Simulation summary

Task: estimate the DD-RSH-CAM result for P vacancy in Cu3P4S3Br3 (Pnma) (site 4c at 0.35 0.25 0.56) (remark: further charges may be stable).
Answer: acceptor ionization energy (0/−) 1.73 eV and trap depth Ec − Et (0/−) 1.94 eV

Q: What does r2SCAN with HSE06 band edges give for Be vacancy in wurtzite BeO (P63mc) (remark: further charges may be stable)?
A: The trap level Et − Ev (−/2−) is 3.40 eV and the trap depth Ec − Et (−/2−) is 6.17 eV.

Q: What does HSE06 give for a B_C center in SiC (P63mc) (Wyckoff position 2a (0, 0, 0.17))?
A: The trap level Et − Ev (+/0) is 0.01 eV, the donor ionization energy (+/0) is 2.86 eV, the acceptor ionization energy (0/−) is 0.85 eV and the trap depth Ec − Et (0/−) is 2.02 eV.
In experiments on SiC (4H, P63mc), the defect level above the valence band is 300 meV (for B, acceptor, shallowest site). In experiments on SiC (6H, P63mc), the defect level above the valence band is 700 meV, or 0.7 eV (for B, acceptor).

Q: What does r2SCAN with HSE06 band edges give for a Se_Sb center in RhSb2 (P21/c) (Wyckoff 4e, x = 0.16, y = 0.14, z = 0.83)?
A: The trap level Et − Ev (+/0) is 0.11 eV and the donor ionization energy (+/0) is 0.01 eV.

Q: What does PBE0 give for Si on Zr's site next to Ti on Zr's site in monoclinic ZrO2 (P21/c) (remark: the host may rearrange around Si_Zr–Ti_Zr(+2))?
A: The trap level Et − Ev (2+/+) is 0.74 eV.

Task: estimate the r2SCAN with HSE06 band edges result for a S_F center in ZnPdF6 (R-3).
Answer: trap level Et − Ev (2+/+) 1.33 eV, trap depth Ec − Et (2+/+) 2.53 eV, trap level Et − Ev (+/0) 1.84 eV and donor ionization energy (+/0) 2.03 eV

Task: estimate the HSE06 result for the La_Zr–Al_Si complex in zircon-type ZrSiO4 (remark: the host may rearrange around Al_Si–La_Zr(+1)).
Answer: trap level Et − Ev (+/−) 0.63 eV and trap depth Ec − Et (+/−) 5.82 eV

Task: estimate the r2SCAN with HSE06 band edges result for a Hg_Ag center in AgCuHgGeS4 (I-4).
Answer: trap level Et − Ev (+/0) 1.03 eV and donor ionization energy (+/0) 0.01 eV